With GGA-PBE, we obtain for Ga$_6$P$_4$AsSb [Cm] a mass per unit volume of 4.499 g/cm³, an average nearest-neighbor distance of 2.413 Å, a unit cell dimension a of 20.80 Å, a b lattice parameter of 4.006 Å, a cell length c of 6.941 Å and a cell angle beta (conventional cell) of 109.5 °.
With r²SCAN, we obtain for AuGaNBr [R3m] a calculated energy gap of 0.00 eV.
Calculations on TiWRuCu [P4mm] with GGA-PBE yield a heat of formation of -0.09 eV atom⁻¹.
With LDA, we obtain for Sn [P6$_3$/mmc] a DOS within ~0.2 eV of E$_F$ of 0.047 states/eV per atom.